[DFT (r2SCAN)] Ga6Co6Hf (Immm, no. 71): formation energy from the elements = -0.26 eV/atom
[r2SCAN+rVV10] Ga3InHg2Te8 (P-4, no. 81): formation energy from the elements = -0.35 eV/atom